Simulation summary

| Compound | Case | Method | Remark | Quadrupole coupling C_Q of ¹⁷O [MHz] | Field-gradient asymmetry η |
|---|---|---|---|---|---|
| low-density amorphous InGaZnO4 (5.53 g/cm³) | O atom (bonded to 1 In, 1 Ga and 1 Zn; 2.98 Å from the defect) at an O vacancy holding one H (charge -1; as H on metal; the missing O was bonded to 2 In, 1 Ga and 1 Zn; nearest metals Zn at 1.9 Å, Ga at 2.0 Å, In at 2.6 Å, In at 2.8 Å and Ga at 3.2 Å) | r²SCAN | such values missed their lab check; a learned potential made the glass; metals trap two of the electrons, and in HSE06 such forms are almost never as stable as charge +1 | 5.51 | 0.35 |